Simulation summary

formula & symmetry & case & experiment & theory & remark & result \\
\hline
HfCrAl6 & P4/mmm & spins parallel & - & GGA-PBEsol & - & lattice parameter a 3.848 angstrom; lattice parameter c 8.398 angstrom; theoretical density 5.239 g/cm3; avg. NN distance r$_{NN}$ 2.721 angstrom \\
Mn$_2$CoPdNi$_2$ & P4/mmm & external pressure of 4 GPa & - & r²SCAN & - & lattice parameter a 2.721 angstrom; lattice parameter c 10.06 angstrom; theoretical density 8.755 g/cm3; avg. NN distance r$_{NN}$ 2.513 angstrom; average Co-site bond length (12 nearest neighbors) 2.537 angstrom \\
ScTa6Nb2 & P-3m1 & +1% uniaxial strain along [11-20] & - & r²SCAN & - & lattice parameter a 4.696 angstrom; lattice parameter c 8.708 angstrom; theoretical density 13.04 g/cm3; avg. NN distance r$_{NN}$ 2.803 angstrom; minimum first-shell distance around Nb 2.740 angstrom; largest Nb–ligand distance in the first coordination shell 2.925 angstrom \\
Am & I4/mmm & - & Am (P63/mmc): density = 13.67 g/cm³ (listed as specific gravity) & GGA-PBEsol & - & lattice parameter a 3.387 angstrom; theoretical density 17.43 g/cm3 \\
Zr$_2$S$_3$ & C2/m & uniaxial strain ε = -0.75% along [100] & unstrained Zr2S3 (phase not stated): density = 4.29 g/cm³ & r²SCAN & - & lattice parameter a 6.241 angstrom; b lattice parameter 10.91 angstrom; lattice parameter c 6.359 angstrom; theoretical density 4.528 g/cm3; avg. NN distance r$_{NN}$ 2.540 angstrom; minimum first-shell distance around Zr 2.531 angstrom \\
Mn$_3$Rh & P$\bar{4}$m2 & - & - & GGA-PBEsol & - & lattice parameter a 3.599 angstrom; theoretical density 9.420 g/cm3; avg. NN distance r$_{NN}$ 2.530 angstrom \\
Zn2HgS2Te & I-4m2 & at 3 GPa & - & HSE & - & lattice parameter a 4.062 angstrom; lattice parameter c 17.23 angstrom; theoretical density 6.114 g/cm3; avg. NN distance r$_{NN}$ 2.426 angstrom; minimum first-shell distance around Zn 2.362 angstrom; largest Zn–ligand distance in the first coordination shell 2.578 angstrom \\
Ni3Au3Sn2 & Pm & +0.8% biaxial strain in the (001) plane & - & r²SCAN & - & lattice parameter a 5.570 angstrom; b lattice parameter 4.251 angstrom; lattice parameter c 5.561 angstrom; theoretical density 13.21 g/cm3; avg. NN distance r$_{NN}$ 2.625 angstrom; minimum first-shell distance around Sn 2.559 angstrom \\
rhombohedral S & R-3 & at 4 GPa & S (epsilon rhombohedral (S6 rings), R-3) at ambient pressure: density = 2.14 g/cm³; S (rhombohedral, S6 rings, R-3) at ambient pressure: a = 10.818, c = 4.28 Å (298 K, X-ray diffraction) & HSE06+D3 & - & lattice parameter a 10.30 angstrom; lattice parameter c 3.886 angstrom; theoretical density 2.683 g/cm3; avg. NN distance r$_{NN}$ 2.036 angstrom; minimum first-shell distance around S 2.036 angstrom; largest S–ligand distance in the first coordination shell 2.036 angstrom \\
NaBa2O6At & Fm-3m & - & - & HSE & - & lattice parameter a 8.495 angstrom; theoretical density 6.539 g/cm3; avg. NN distance r$_{NN}$ 2.204 angstrom; minimum first-shell distance around O 1.962 angstrom; largest O–ligand distance in the first coordination shell 1.962 angstrom \\
CaMgAg$_2$Au$_3$ & C2 & - & - & r²SCAN & - & lattice parameter a 5.391 angstrom; b lattice parameter 10.08 angstrom; lattice parameter c 5.632 angstrom; theoretical density 10.59 g/cm3; avg. NN distance r$_{NN}$ 2.807 angstrom; angle between the a and c axes of the conventional cell 116.8 deg \\
Pd$_6$NiBi & P4/mmm & uniaxial strain ε = -2% along [001] & - & GGA-PBEsol & - & lattice parameter a 4.011 angstrom; lattice parameter c 7.547 angstrom; theoretical density 12.39 g/cm3; avg. NN distance r$_{NN}$ 2.706 angstrom; minimum first-shell distance around Pd 2.662 angstrom; largest Pd–ligand distance in the first coordination shell 2.849 angstrom \\
K$_4$Ta$_3$NbO$_{12}$ & Im$\bar{3}$m & (111) in-plane biaxial strain of +2% & - & HSE & - & lattice parameter a 8.040 angstrom; theoretical density 6.294 g/cm3; avg. NN distance r$_{NN}$ 2.169 angstrom; minimum first-shell distance around O 2.008 angstrom; largest O–ligand distance in the first coordination shell 2.012 angstrom; relative change in the (111) interplanar spacing -1.482 % \\
Mn$_2$IrO$_4$ & Cmmm & - & - & r²SCAN & - & lattice parameter a 6.099 angstrom; b lattice parameter 8.275 angstrom; lattice parameter c 3.130 angstrom; theoretical density 7.698 g/cm3; avg. NN distance r$_{NN}$ 2.064 angstrom \\
GeSiO4 & Cm & Cm order with 75% unlike pairs & - & r²SCAN & - & lattice parameter a 9.797 angstrom; b lattice parameter 10.40 angstrom; lattice parameter c 5.083 angstrom; theoretical density 2.461 g/cm3; avg. NN distance r$_{NN}$ 1.644 angstrom \\
Ga4BPAs4 & Imm2 & +2% biaxial strain in the (100) plane & - & HSE & - & lattice parameter a 3.785 angstrom; b lattice parameter 3.913 angstrom; lattice parameter c 28.26 angstrom; theoretical density 4.922 g/cm3; avg. NN distance r$_{NN}$ 2.360 angstrom; minimum first-shell distance around Ga 2.402 angstrom \\
Zr$_3$PtS$_6$Se$_2$ & P3m1 & - & - & r2SCAN+rVV10 & - & lattice parameter a 3.674 angstrom; lattice parameter c 23.52 angstrom; theoretical density 4.947 g/cm3; avg. NN distance r$_{NN}$ 2.545 angstrom \\
Fe3InSn2 & P6/mmm & at 4 GPa & - & GGA-PBEsol & - & lattice parameter a 5.189 angstrom; lattice parameter c 4.298 angstrom; theoretical density 8.611 g/cm3; avg. NN distance r$_{NN}$ 2.603 angstrom; minimum first-shell distance around In 2.595 angstrom; largest In–ligand distance in the first coordination shell 2.595 angstrom \\
HgMg$_2$Zn$_2$SeTe$_4$ & Cm & (010) in-plane biaxial strain of +1% & - & r²SCAN & - & lattice parameter a 36.48 angstrom; b lattice parameter 4.381 angstrom; lattice parameter c 7.761 angstrom; theoretical density 5.202 g/cm3; avg. NN distance r$_{NN}$ 2.667 angstrom; minimum first-shell distance around Mg 2.570 angstrom \\
VCo$_3$Ni$_2$ & C2/m & - & - & GGA-PBEsol & doubtful & lattice parameter a 7.790 angstrom; b lattice parameter 3.470 angstrom; lattice parameter c 4.924 angstrom; theoretical density 9.074 g/cm3; avg. NN distance r$_{NN}$ 2.446 angstrom; angle between the a and c axes of the conventional cell 108.4 deg \\
Cu$_2$ZnGa$_2$S$_5$ & Cm & (010) in-plane biaxial strain of -1.2% & - & r²SCAN & - & lattice parameter a 19.26 angstrom; b lattice parameter 3.780 angstrom; lattice parameter c 5.290 angstrom; theoretical density 4.414 g/cm3; avg. NN distance r$_{NN}$ 2.263 angstrom; minimum first-shell distance around Ga 2.244 angstrom \\
NbMo$_3$Se$_5$Te$_3$ & P3m1 & - & - & r2SCAN+D3(BJ) & - & lattice parameter a 3.426 angstrom; lattice parameter c 26.74 angstrom; theoretical density 7.079 g/cm3; avg. NN distance r$_{NN}$ 2.596 angstrom \\
Ca$_3$STe$_2$ & P$\bar{3}$m1 & - & - & HSE & - & lattice parameter a 4.338 angstrom; lattice parameter c 10.71 angstrom; theoretical density 3.875 g/cm3; avg. NN distance r$_{NN}$ 3.046 angstrom \\
Ti$_2$MoGe$_2$ & P4/mbm & - & - & r²SCAN & - & lattice parameter a 6.638 angstrom; lattice parameter c 3.532 angstrom; theoretical density 7.191 g/cm3; avg. NN distance r$_{NN}$ 2.536 angstrom \\
Eu3Fe2O5 & C2/m & - & - & PBE+U & - & lattice parameter a 21.44 angstrom; b lattice parameter 3.525 angstrom; lattice parameter c 4.009 angstrom; angle between the a and c axes of the conventional cell 100.6 deg \\
CoMn & P3m1 & - & - & GGA-PBEsol & - & lattice parameter a 2.443 angstrom; lattice parameter c 7.883 angstrom; theoretical density 9.279 g/cm3; avg. NN distance r$_{NN}$ 2.413 angstrom; minimum first-shell distance around Mn 2.397 angstrom; largest Mn–ligand distance in the first coordination shell 2.443 angstrom \\
Co$_3$PtCu$_4$ & P2/m & (001) in-plane biaxial strain of +0.8% & - & r²SCAN & - & lattice parameter a 5.325 angstrom; b lattice parameter 2.642 angstrom; lattice parameter c 6.829 angstrom; theoretical density 10.82 g/cm3; avg. NN distance r$_{NN}$ 2.487 angstrom; minimum first-shell distance around Pt 2.577 angstrom \\
Ni3Cu7 & C2/m & +2% biaxial strain in the (010) plane & - & r²SCAN & - & lattice parameter a 13.01 angstrom; b lattice parameter 3.454 angstrom; lattice parameter c 5.108 angstrom; theoretical density 9.184 g/cm3; avg. NN distance r$_{NN}$ 2.487 angstrom; minimum first-shell distance around Ni 2.479 angstrom \\
Cr$_3$Au$_5$ & Cmmm & external pressure of 6 GPa & - & GGA-PBEsol & not the ground state & lattice parameter a 7.088 angstrom; b lattice parameter 8.373 angstrom; lattice parameter c 4.230 angstrom; theoretical density 15.09 g/cm3; avg. NN distance r$_{NN}$ 2.703 angstrom; minimum first-shell distance around Cr 2.638 angstrom \\
ZrTaCSn & P3m1 & - & - & r²SCAN & - & lattice parameter a 3.303 angstrom; lattice parameter c 28.42 angstrom; theoretical density 9.967 g/cm3; avg. NN distance r$_{NN}$ 2.435 angstrom \\
Ba$_3$Ag$_3$AlCd$_2$Ge$_6$ & F222 & - & - & r²SCAN & - & lattice parameter a 6.504 angstrom; b lattice parameter 11.11 angstrom; lattice parameter c 19.52 angstrom; theoretical density 6.703 g/cm3; avg. NN distance r$_{NN}$ 2.815 angstrom \\
Y$_3$BiO$_7$ & Cmcm & - & - & r²SCAN & - & lattice parameter a 7.524 angstrom; b lattice parameter 10.65 angstrom; lattice parameter c 7.611 angstrom; theoretical density 6.403 g/cm3; avg. NN distance r$_{NN}$ 2.163 angstrom \\